Computed values

crystal, symmetry, method, volume [A^3/atom]
tetragonal TiRhCu, I4mm, MACE-MPA-0 (machine-learned potential), 14.1